Calculated properties

DFT-r2SCAN gives BaHgO2 [R-3m] a mean onsite force constant of the barium atoms of 93 N/m, a mean onsite force constant of the mercury atoms of 252 N/m and a mean onsite force constant of the oxygen atoms of 152 N/m.
r²SCAN+U gives Li3UO4 [I4/mmm] a mean onsite force constant of the lithium atoms of 46 N/m, a mean onsite force constant of the uranium atoms of 545 N/m and a mean onsite force constant of the oxygen atoms of 151 N/m.
DFT-r2SCAN gives Nb7Ni6 [R-3m] a mean onsite force constant of the niobium atoms of 162 N/m and a mean onsite force constant of the nickel atoms of 151 N/m.
DFT-r2SCAN predicts that CsCl-type strontium sulfide has a mean onsite force constant of the strontium atoms of 61 N/m and a mean onsite force constant of the sulfur atoms of 66 N/m.
DFT-r2SCAN predicts that Zn4SeS3 [P-43m] has a mean onsite force constant of the zinc atoms of 108 N/m, a mean onsite force constant of the selenium atoms of 159 N/m and a mean onsite force constant of the sulfur atoms of 151 N/m.
DFT-r2SCAN gives NpPS4 [I41/acd] a mean onsite force constant of the neptunium atoms of 110 N/m, a mean onsite force constant of the phosphorus atoms of 385 N/m and a mean onsite force constant of the sulfur atoms of 148 N/m.
r²SCAN+U predicts that olivine manganese(III) phosphate has a mean onsite force constant of the manganese atoms of 315 N/m, a mean onsite force constant of the phosphorus atoms of 954 N/m and a mean onsite force constant of the oxygen atoms of 346 N/m.
DFT-r2SCAN gives β-beryllium hydroxide a mean onsite force constant of the beryllium atoms of 284 N/m, a mean onsite force constant of the oxygen atoms of 448 N/m and a mean onsite force constant of the hydrogen atoms of 269 N/m.
r²SCAN+rVV10 predicts that BaAgAs [P63/mmc] has a mean onsite force constant of the barium atoms of 63 N/m, a mean onsite force constant of the silver atoms of 64 N/m and a mean onsite force constant of the arsenic atoms of 89 N/m.
DFT-r2SCAN gives silver sulfite (Ag2SO3) [P21/c] a mean onsite force constant of the silver atoms of 66 N/m, a mean onsite force constant of the sulfur atoms of 737 N/m and a mean onsite force constant of the oxygen atoms of 270 N/m.
DFT-r2SCAN predicts that PbB5O7F3 [Cmc21] has a mean onsite force constant of the lead atoms of 102 N/m, a mean onsite force constant of the boron atoms of 591 N/m, a mean onsite force constant of the oxygen atoms of 456 N/m and a mean onsite force constant of the fluorine atoms of 199 N/m.
r²SCAN+rVV10 predicts that rhombohedral Sb2Te3 [R-3m] has a mean onsite force constant of the antimony atoms of 65 N/m and a mean onsite force constant of the tellurium atoms of 66 N/m.
r²SCAN+rVV10 predicts that CuC10N4H4S4Cl2 [P-1] has a mean onsite force constant of the copper atoms of 140 N/m, a mean onsite force constant of the carbon atoms of 695 N/m, a mean onsite force constant of the nitrogen atoms of 589 N/m, a mean onsite force constant of the hydrogen atoms of 232 N/m, a mean onsite force constant of the sulfur atoms of 300 N/m and a mean onsite force constant of the chlorine atoms of 69 N/m.
r²SCAN+rVV10 predicts that Gd2GeI2 [P-3m1] has a mean onsite force constant of the gadolinium atoms of 106 N/m, a mean onsite force constant of the germanium atoms of 109 N/m and a mean onsite force constant of the iodine atoms of 54 N/m.
DFT-r2SCAN predicts that MgSc2O4 [Fd-3m] has a mean onsite force constant of the magnesium atoms of 156 N/m, a mean onsite force constant of the scandium atoms of 285 N/m and a mean onsite force constant of the oxygen atoms of 192 N/m.
r²SCAN+rVV10 gives C14H14MnN2O5S2 [C2/c] a mean onsite force constant of the nitrogen atoms of 615 N/m, a mean onsite force constant of the hydrogen atoms of 233 N/m, a mean onsite force constant of the manganese atoms of 132 N/m, a mean onsite force constant of the carbon atoms of 779 N/m, a mean onsite force constant of the oxygen atoms of 439 N/m and a mean onsite force constant of the sulfur atoms of 305 N/m.